At the AM05 level, S(O) (site 4 of 9) in Zr4YO9 in P1, #1 (S doping level: 11.1%) shows an electronic DOS in a window of about ±0.4 eV centered on the Fermi energy of 0.269 states/eV per atom.
According to DFT-PBEsol, Zn2SSe in I-42d, #122 has a cell volume per atom of 20.8 A^3/atom.
At the r2SCAN-L level, a CoCr(001) slab in Pmma, #51 (12.9 Å thick film) (remark: doubtful: it includes the strain energy of another functional's geometry) shows an E_surf of 3.06 J m-2.
According to optB88-vdW, a neutral Pb-on-Tl antisite in Tl2PbHfSe4 in C2/c (32-atom cell, from the pure elements) (remark: doubtful: it includes the strain energy of another functional's geometry) has a formation enthalpy of 1.15 eV.
According to r2SCAN+SOC, V(Au)^× (next to 1 Au, 4 Ca, 3 In and 3 Pd) in In2Au3PdCa2 in P3m1, #156 (supercell size: 32 atoms) has an electronic DOS in a window of about ±0.4 eV centered on the Fermi energy of 0.432 states/eV per atom.
At the DFT (LDA) level, a neutral Au vacancy in LaAuGa5 in P4/mmm (28-atom cell) shows an electronic DOS in a window of about ±0.4 eV centered on the Fermi energy of 0.448 states/eV per atom.
At the DFT-PBEsol level, AgCr2S4 in I41/amd, #141 shows an electronic DOS in a window of about ±0.4 eV centered on the Fermi energy of 0.445 states/eV per atom, a spin polarization ratio near the Fermi energy of 79.96 % and a maximum atom-resolved spin moment of 2.578 μB.
According to DFT-HSE06, a thin (101)-oriented layer of Zr4Mg3 (around 9 Å thick, {771} surface in the parent cubic setting, substitutional Cd on the outermost Mg sites) has an electronic DOS in a window of about ±0.2 eV centered on the Fermi energy of 0.753 states/eV per atom.
According to DFT-r2SCAN, CuRb5O2Te in P4/mmm, #123 has a unit cell dimension a of 5.667 Å, a lattice constant c of 9.230 Å, a theoretical density of 3.644 g/cc, a nearest-neighbor distance averaged over all atoms of 2.599 Å and an average distance d_avg from Cu to the 2 nearest atoms of 1.795 Å.
According to WC, Hg(Au) in CuAu3 in Pm-3m, #221 (Hg doping level: 8.33%) has an electronic DOS in a window of about ±0.4 eV centered on the Fermi energy of 0.289 states/eV per atom.
At the DFT-PBEsol level, Ag3Al5 in P4mm shows an electronic DOS in a window of about ±0.4 eV centered on the Fermi energy of 0.313 states/eV per atom.
According to DFT-HSE06, a W8Nb2Ta(001) slab in C2/m, #12 (13.7 Å thick film) has an electronic DOS in a window of about ±0.2 eV centered on the Fermi energy of 0.515 states/eV per atom.
At the DFT-r2SCAN level, Ge(P) (site 1 of 6) in Ga3In4P6As in R3m, #160 (1 in every 18 substituted) (remark: doubtful: the moment doesn't fit the electron count, so bands are partly filled on this k-mesh) shows a total spin moment per cell of 0.551 μB and a maximum atom-resolved spin moment of 0.057 μB.
At the r2SCAN+D3(BJ)-ATM level, a ZrCa2O4(100) slab in Pbam, #55 (8.5 Å thick film) shows a computed bandgap of 2.85 eV.
At the DFT-r2SCAN level, I(S) (site 3 of 8) in Hg3Cd5S8 in P3m1, #156 (1 in every 24 substituted) shows a unit cell dimension a of 4.206 Å, a lattice constant c of 27.49 Å, a mean distance between the dopant and its 4 nearest neighbours of 3.070 Å and a ΔV/V (per-atom volumes) of 2.315 %.
According to MACE-MPA-0 (machine-learned potential), Al(Si) (4-fold site) in AgPd4La2Si3 in P-4m2, #115 (1 in every 12 substituted) has a ΔE_sub of -0.29 eV.